DFT results

formula & symmetry & case & theory & remark & result & measured \\
\hline
As$_{2}$S$_{2}$Te & R3m & - & r²SCAN+rVV10 & - & density 5.000 g/cm³; mean distance to the nearest neighbour 2.645 Å; lattice constant a 3.763 Å; lattice constant c 27.75 Å; mean distance from the As site to its 6 nearest neighbours 2.674 Å & - \\
DyMn$_{2}$O$_{6}$ & P$\bar{3}$1m & - & DFT (PBEsol) & not the ground state & density 6.228 g/cm³; mean distance to the nearest neighbour 1.903 Å; lattice constant a 4.863 Å; lattice constant c 4.797 Å; mean distance from the Dy site to its 6 nearest neighbours 2.242 Å & - \\
SiF3 & Fm-3m & - & r2SCAN meta-GGA & - & density 2.401 g/cm³; mean distance to the nearest neighbour 1.758 Å; lattice constant a 7.779 Å; mean distance from the Si site to its 6 nearest neighbours 1.945 Å & - \\
BeZn$_{3}$S$_{4}$ & P$\bar{4}$3m & -0.8% uniaxial strain along [001] & r2SCAN meta-GGA & - & density 3.815 g/cm³; mean distance to the nearest neighbour 2.211 Å; shortest distance from S to its first shell of neighbours 2.144 Å; longest distance from S to its first shell of neighbours 2.324 Å; mean transverse strain 0.285 % & - \\
La$_{2}$SeSPo & Cm & - & DFT (PBEsol) & - & density 6.367 g/cm³; mean distance to the nearest neighbour 2.984 Å; mean distance from S to its 4 nearest neighbours 2.879 Å; mean distance from Se to its 4 nearest neighbours 2.880 Å & - \\
Al$_{2}$Y & I4/mmm & - & DFT (PBEsol) & - & density 3.853 g/cm³; mean distance to the nearest neighbour 2.877 Å; lattice constant a 3.319 Å; lattice constant c 11.18 Å; mean distance from the Al site to its 12 nearest neighbours 3.068 Å & Al2Y (Fd-3m): density = 3.933 g/cm³ (X-ray density) \\
BaCaLi$_{2}$P$_{2}$ & P$\bar{3}$m1 & - & r2SCAN meta-GGA & - & density 3.174 g/cm³; mean distance to the nearest neighbour 2.762 Å; lattice constant a 4.420 Å; lattice constant c 7.828 Å; mean distance from the Li site to its 3 nearest neighbours 2.567 Å & - \\
Ta$_{4}$Ge$_{3}$P & C2 & - & r2SCAN meta-GGA & - & density 11.72 g/cm³; mean distance to the nearest neighbour 2.561 Å; lattice constant a 4.852 Å; lattice constant b 11.71 Å; lattice constant c 4.850 Å; β of the conventional cell 90.21 ° & - \\
LaYIn$_{2}$O$_{6}$ & Pmn2$_{1}$ & - & r2SCAN meta-GGA & - & density 6.802 g/cm³; mean distance to the nearest neighbour 2.190 Å; lattice constant a 8.173 Å; lattice constant b 5.891 Å; lattice constant c 5.612 Å; mean distance from La to its 8 nearest neighbours 2.623 Å & - \\
Ti$_{2}$NiAg & P4/mmm & - & r2SCAN meta-GGA & - & density 7.278 g/cm³; mean distance to the nearest neighbour 2.630 Å; lattice constant a 2.744 Å; lattice constant c 7.946 Å; mean distance from the Ti site to its 13 nearest neighbours 2.822 Å & - \\
Ti$_{5}$Ru & P4/mmm & - & r2SCAN meta-GGA & - & density 5.769 g/cm³; mean distance to the nearest neighbour 2.744 Å; lattice constant a 3.044 Å; lattice constant c 10.57 Å; mean distance from the Ti site to its first shell of neighbours 2.896 Å & - \\
Rb$_{2}$H$_{4}$SeSI$_{2}$ & Pmm2 & - & r2SCAN meta-GGA & - & density 2.665 g/cm³; mean distance to the nearest neighbour 2.116 Å; lattice constant a 5.250 Å; lattice constant b 10.10 Å; lattice constant c 6.344 Å; mean distance from Se to its 2 nearest neighbours 1.479 Å & - \\